RPA+ on HSE06's orbitals run on 4H-SiC, Ru diffusing interstitially, charge state 0 (remark: this method missed its lab check) finished: barrier height for (0 0 1) in-plane migration = 1.73 eV
CCSD(T) embedded in RPA+ run on ZnO, Ga migration by the interstitial mechanism, wurtzite, charge +3 (remark: In r2SCAN a form with the displaced host atom further from the guest, or the host further rearranged, lies up to 0.3 eV below the lowest compact form; this method missed its lab check) finished: barrier height for (0 0 1) in-plane migration = 1.49 eV
r2SCAN on a learned potential's paths run on orthorhombic LaGe (#62), Ge diffusing interstitially, path: the easiest finished: barrier height for migration = 0.53 eV
RPA+ on HSE06's orbitals run on Si, C migration by the vacancy mechanism, diamond-cubic, on Si's site, paired with a vacancy of Si, charge -1, unpaired electrons: 1 (remark: The program warned of gap_may_close and lost_moment; this method missed its lab check) finished: energy barrier for migration in three dimensions = 2.69 eV
r2SCAN on a learned potential's paths run on rhombohedral La3YO6 (#148), La diffusing interstitially, ion charge: 3, path: the easiest finished: barrier height for migration = 1.29 eV
DFT-r2SCAN run on InGaAs2, Li migration by the interstitial mechanism, ordered zinc-blende, charge +1 finished: barrier height for (0 0 1) in-plane migration = 0.52 eV
r2SCAN on a learned potential's paths run on ZrPdSi (Pnma), Pd migration by the interstitial mechanism, path: the easiest finished: barrier height for migration = 0.98 eV
DFT-HSE06 run on zinc-blende ZnTe, W diffusing interstitially, charge state 0, unpaired electrons: 4 (remark: The search reached its limit of time before it had tried every likely hop, so a lower path is likelier than usual) finished: 3D migration energy barrier Em = 0.85 eV